Simulation summary

## Pt(MeCp)Me3 adsorbed on bare Si(100), with buckled dimers (p(2×2)), non-dissociative adsorption, θ = 0.85 nm⁻²
r2SCAN+rVV10 results
remark: partly dissociated, with a bond stretched by over 18%; at best metastable, as a reacted form is lower in r2SCAN+rVV10
largest Δr(Pt–C) upon adsorption: 1.521 angstrom
largest Δr(C–H) upon adsorption: 0.019 angstrom